DFT (r2SCAN) gives Mg₆IrAg₂ in P3̄m1, #164 (constrained to the Mg₆IrRh₂ lattice) a phonon contribution to the basal-plane electrical resistivity at 300 K of 5.924 uOhm cm, a phonon-limited electrical resistivity ρc at 300 K of 7.518 uOhm cm, a total EPC strength λ of 0.221 and a mean free path of electrons at 300 K of 19.75 nm.

When TiB2 (P6/mmm) is measured, the resistivity is 6.7 μΩ cm (single crystal, 298 K, 16.5 and 90 deg to growth axis) and the resistivity is 6.5 μΩ cm (single crystal, along c, 293 K). DFT (PBEsol) predicts that AlB2-type titanium diboride (remark: doubtful: two programs disagree under PBEsol) has a phonon contribution to the basal-plane electrical resistivity at 300 K of 5.955 uOhm cm and a phonon-limited electrical resistivity ρc at 300 K of 7.494 uOhm cm.

DFT (r2SCAN) predicts that VW in P3̄m1, #164 (3/3 SL) has a phonon contribution to the basal-plane electrical resistivity at 300 K of 8.978 uOhm cm, a phonon-limited electrical resistivity ρc at 300 K of 10.92 uOhm cm, a total EPC strength λ of 0.419 and a mean free path of electrons at 300 K of 7.741 nm.

DFT (r2SCAN) predicts that BaZn₂AgSi in I4mm, #107 has a phonon contribution to the basal-plane electrical resistivity at 300 K of 34.38 uOhm cm, a phonon-limited electrical resistivity ρc at 300 K of 34.12 uOhm cm, a total EPC strength λ of 0.711 and a mean free path of electrons at 300 K of 5.118 nm.

DFT (r2SCAN) gives TiPdSi in P6̄m2, #187 a phonon contribution to the basal-plane electrical resistivity at 300 K of 41.47 uOhm cm, a phonon-limited electrical resistivity ρc at 300 K of 14.68 uOhm cm, a total EPC strength λ of 0.287 and a mean free path of electrons at 300 K of 7.163 nm.

DFT (r2SCAN) predicts that MgScZr₂ in P4mm, #99 has a phonon contribution to the basal-plane electrical resistivity at 300 K of 87.48 uOhm cm, a phonon-limited electrical resistivity ρc at 300 K of 212.3 uOhm cm, a total EPC strength λ of 0.899 and a mean free path of electrons at 300 K of 2.096 nm.

DFT (r2SCAN) gives MgAl₂B₆ in P6/mmm, #191 a phonon contribution to the basal-plane electrical resistivity at 300 K of 3.376 uOhm cm, a phonon-limited electrical resistivity ρc at 300 K of 2.126 uOhm cm, a total EPC strength λ of 0.255 and a mean free path of electrons at 300 K of 49.80 nm.

DFT (r2SCAN) gives Sc₃RuRh₂Ga₃ in P6̄2m, #189 a phonon contribution to the basal-plane electrical resistivity at 300 K of 86.29 uOhm cm, a phonon-limited electrical resistivity ρc at 300 K of 42.59 uOhm cm, a total EPC strength λ of 0.705 and a mean free path of electrons at 300 K of 2.934 nm.